With DFT (PBEsol), we obtain for CuInP2Se6 monolayer, CuInP2S6 structure type (at -2% biaxial strain, in a form with the mobile ion in the middle plane, moved towards the other metal, on the polar form's lattice) (remark: not checked against measurements) an energy difference ΔE vs. the polar structure of 9.09 meV per 10-atom cell.